DFT results

Q: What does DFT (PBE) give for AcMo2Tc2Ge2 (space group Cmmm)?
A: The net moment is 0.00 μB/atom.

Task: estimate the DFT (r2SCAN) result for PmAlSi (space group I4_1md, #109) (remark: 4f moments left out).
Answer: net moment 0.00 μB/atom

Task: estimate the DFT (r2SCAN) result for brannerite-type thorium titanate.
Answer: net moment 0.00 μB/atom

Task: estimate the DFT (r2SCAN) result for LiAgI2 (space group I-42d, #122).
Answer: net moment 0.00 μB/atom

Task: estimate the r2SCAN+rVV10 result for NaW2O2Br6 (space group Immm, #71).
Answer: net moment 0.00 μB/atom

Q: What does DFT (r2SCAN) give for magnesium molybdate (MgMoO4) (space group I4_1/amd, #141)?
A: The net moment is 0.00 μB/atom.

Q: What does r2SCAN+rVV10 give for K2(OH)Br (space group P2_1/m, #11)?
A: The net moment is 0.00 μB/atom.

Q: What does BEEF-vdW give for Ca3InAs3 (space group Pnma)?
A: The net moment is 0.00 μB/atom.

Task: estimate the DFT (r2SCAN) result for lithium scandium tetrafluoride (LiScF4) (space group I4_1/a, #88).
Answer: net moment 0.00 μB/atom

Task: estimate the r2SCAN+rVV10 result for In2Pb4Sn (space group I4/mmm, #139).
Answer: net moment 0.00 μB/atom

Q: What does DFT (PBEsol) give for YCoAlSi (space group Cmcm, #63)?
A: The net moment is 0.00 μB/atom.

Q: What does optB86b-vdW give for CuThCl (space group P-3m1, #164)?
A: The net moment is 0.00 μB/atom.

Task: estimate the r2SCAN+D4 result for YScSe3 (space group Cmcm, #63).
Answer: net moment 0.00 μB/atom

Q: What does HSE06+D3 give for K4H3Cl (space group Pm-3m, #221)?
A: The net moment is 0.00 μB/atom.

Q: What does DFT (r2SCAN) give for V3MoP4 (space group P6_3/mmc, #194)?
A: The net moment is 0.00 μB/atom.

Q: What does DFT (r2SCAN) give for HgTaS2 (space group P6_3/mmc, #194)?
A: The net moment is 0.00 μB/atom.